First-principles data

Crystal & Symmetry & Method & Result \\
\hline
triclinic K$_5$Tl(CO$_3$)Se$_3$ & P-1 & DFT (r2SCAN) & electrons per atom (filled shells, K 3p) 6.0; band centre from the valence band top (filled shells, K 3p) -13.12 eV; electrons per atom (filled shells, Tl 6s) 1.2; band centre from the valence band top (filled shells, Tl 6s) -5.85 eV; electrons per atom (filled shells, Tl 6p) 1.4; band centre from the valence band top (filled shells, Tl 6p) -3.02 eV \\
LaYZn2Ge2 & P6_3/mmc & DFT (r2SCAN) & electrons per atom (filled shells, La 5d) 2.5; band centre from the Fermi level (filled shells, La 5d) -1.97 eV; electrons per atom (filled shells, La 4f) 0.1; band centre from the Fermi level (filled shells, La 4f) -1.84 eV; electrons per atom (filled shells, Y 4d) 2.1; band centre from the Fermi level (filled shells, Y 4d) -2.56 eV \\
tetragonal Y$_2$Pd$_5$Zn$_2$In & P4/mbm & DFT (r2SCAN) & electrons per atom (filled shells, In 5s) 1.2; band centre from the Fermi level (filled shells, In 5s) -6.04 eV; electrons per atom (filled shells, In 5p) 2.4; band centre from the Fermi level (filled shells, In 5p) -2.80 eV \\
tetragonal Sc$_5$Rh$_4$Al & P4/mmm & DFT (r2SCAN) & electrons per atom (filled shells, Sc 3d) 1.8; band centre from the Fermi level (filled shells, Sc 3d) -2.58 eV; electrons per atom (filled shells, Rh 4d) 8.4; band centre from the Fermi level (filled shells, Rh 4d) -2.97 eV; electrons per atom (filled shells, Al 3p) 2.5; band centre from the Fermi level (filled shells, Al 3p) -2.59 eV \\